Calculated properties

According to HSE, an O dangling bond (backed by one Si) with added H near the interface of SiO2 on the polar faces of 4H-SiC (3.3 Å into the a-SiO₂ from interface 1, (0001) Si face of 4H-SiC in contact with SiO₂) (remark: one site in one model; a lower structure may be missing; this method missed its lab check) has a passivation reaction energy (negative if exothermic) exchanging atoms with H2 molecules (Fermi level at mid-gap of 4H-SiC) of -2.79 eV.
According to r2SCAN+rVV10, rock-salt Al₀.₇₅Sc₀.₂₅N doped with 16.7 at.% Gd (cation basis) (zero pressure, one Al₂₈Sc₁₂Gd₈N₄₈ SQS) has a mean Bader charge of Al of 2.50 e, a mean Bader charge of Sc of 1.89 e, a mean Bader charge of Gd of 1.87 e and a mean Bader charge of N of -2.24 e.
According to transition-state theory on optB88-vdW//r2SCAN+rVV10, HfCl4 adsorbed on a full inhibitor layer of butanoic acid (bound by nPrCOOH → C4H7O* + O* + ½ H2; 4.0 per nm²) on bare W(110) slab (1.48 nm² surface unit cell) (remark: not checked against measurements; with estimated vibrations) has a Arrhenius activation energy of molecular desorption (250 °C) of 1.03 eV, a log10 of the rate constant of molecular desorption in s⁻¹ (150 °C) of 5.5, a log10 of the rate constant of molecular desorption in s⁻¹ (250 °C) of 7.8 and a log10 of the rate constant of molecular desorption in s⁻¹ (350 °C) of 9.4.
According to DD-RSH-CAM, a Mn substitutional on Al in InAl₇N₈ (Cm) (ordered-alloy cell, site 4b, N coordination number 4, mean interatomic distance to these N atoms 1.90 Å) (remark: less sure for a partly filled d or f shell; a charge may not be stable; this method missed its lab check) has a transition level above valence band (+2/+1) of 0.29 eV and a transition level below conduction band (+2/+1) of 4.93 eV.
According to r2SCAN+rVV10//rev-vdW-DF2, surface-bound AlH(CH₃)₂Br on aluminum-terminated Al₃Ti(110) (remark: the same calculation in rev-vdW-DF2 missed its lab check; some starts fell apart, so it may be short-lived) has a formation energy (against Al(s), HBr(g), CH4(g) and H2(g)) of -1.39 eV.
At the PBEsol on HSE06 geometries level, a S substitutional on O in monoclinic hafnium(IV) oxide (charge -1, spin 1/2, on the O site with 3 Hf at a mean 2.08 Å, about C1 symmetry, nucleus: Hf with 7 O at 2.05 to 2.24 Å, 3.31 Å from the atom with the most spin) shows a net spin on the atom (in its Voronoi cell) of 0.043 electrons.
According to rev-vdW-DF2, the reaction Ti(CH3CH(CH3)O)3(NH)* → Ti(CH3CH(CH3)O)2(NH)* + CH3CH(CH3)O* on N/Ti-terminated TiN(100) (remark: this method missed its lab check) has an activation barrier from the adsorbed reactant of 1.32 eV.
According to LC-ωPBE-D3(BJ)/SMD//B3LYP-D4, the aqueous cleavage of the Si-C bond of SiF3-CH3 (a cluster model of a low-k organosilicate) by HF (4 further explicit waters, etchant at 1 mol/L, associative path) (remark: this method missed its lab check; the change with temperature is unreliable) has a log10 of the Eyring rate per bond in s⁻¹ (80 °C, 1 mol/L of etchant) of -9.7.
According to r2SCAN+rVV10, the reaction SiCl2(g) → SiCl2* (addition to dangling bonds; the Si atom bridges the two sites) at two neighbouring atoms of a step's edge (bare C and bare C) on 4H-polytype SiC, (0001) surface with bilayer steps, remaining dangling bonds terminated by H (surface cell area 2.62 nm²) (remark: other bonds change too) has a zero-point correction to the activation barrier (from the adsorbed state) of -0.02 eV, a zero-point correction to the transition-state energy (relative to the separated reactants) of 0.07 eV and a zero-point correction to the reaction energy (from the separated reactants to the product) of 0.07 eV.
According to PW6B95-D3(BJ)//ωB97X-D3(BJ), the gas-phase protolysis Cu(Me-amd) + HCl → CuCl + HMe-amd (HMe-amd: N,N'-dimethylacetamidine, Me-amd: N,N'-dimethylacetamidinate) (remark: the same calculation in ωB97M-V missed its lab check on transition metals' reaction enthalpies) has a reaction enthalpy at 298 K of -75.6 kJ/mol.
At the rev-vdW-DF2//r2SCAN+rVV10 level, the reaction Al(NMe2)* + F* + HNMe2(g) → Al(NMe2)2* + HF(g) at a top Al atom (originally bonded to 5 F) on glassy AlF₃ (surface unit cell of 1.39 nm²) (remark: not checked against measurements; one site of one small amorphous model) shows a reaction energy of the ligand's uptake of 0.71 eV.
According to GGA-PBEsol, Sc3Cu4Si4 (Immm) (r2SCAN structure, axes a < b < c) has a product ρλ of resistivity and mean free path (constant mean free path, along a) of 20.8 ×10⁻¹⁶ Ω m², a product ρλ of resistivity and mean free path (constant mean free path, along b) of 24.9 ×10⁻¹⁶ Ω m², a product ρλ of resistivity and mean free path (constant mean free path, along c) of 46.7 ×10⁻¹⁶ Ω m² and a product ρλ of resistivity and mean free path (constant mean free path, from the conductivity's mean over directions) of 27.4 ×10⁻¹⁶ Ω m².
At the r2SCAN on HSE06 geometries level, the Au interstitial in alpha-quartz silicon(IV) oxide (P3₂21) (charge +2, spin 1/2, about C2 symmetry, nucleus: O with 2 Si at 1.64 to 1.66 Å, 2.47 Å from the atom with the most spin, mean of 2 alike) shows a net spin on the atom (in its Voronoi cell) of 0.084 electrons.
According to HSE06 on r2SCAN geometries, a Ga atom (bonded to 4 O; 3.01 Å from the defect) at interstitial H (charge -1; as a hydroxyl; nearest metals Zn at 2.5 Å, In at 2.6 Å, In at 2.6 Å, Zn at 2.9 Å and Ga at 3.0 Å) in amorphous phase of In-Ga-Zn-O with 2:2:1 cation stoichiometry (remark: such values missed their lab check; a learned potential made the glass; metals trap two of the electrons, and in HSE06 such forms are almost never as stable as charge +1; includes a lasting rearrangement of the glass) has a quadrupole coupling C_Q of ⁷¹Ga of 13.8 MHz.
According to HSE06//r2SCAN+rVV10, a single W adatom on monolayer 1T-HfS2 (remark: the same calculation in r2SCAN+rVV10 missed its lab check on barriers) has a hopping diffusion barrier in the easiest direction of 1.221 eV.
According to ωB97M-V//ωB97X-D3(BJ), the reactant complex of the gas-phase reaction Ru(EtCp)2 + C6H5OH → Ru(OC6H5)(EtCp) + EtCpH (singlet; second reactant: a molecular model of a phenolic hydroxyl; surface modeled: an oxidised carbon mask, or a resist; EtCpH: 1-ethylcyclopentadiene) (remark: not checked against measurements) has an enthalpy at 298 K relative to the separated reactants of -33.8 kJ/mol.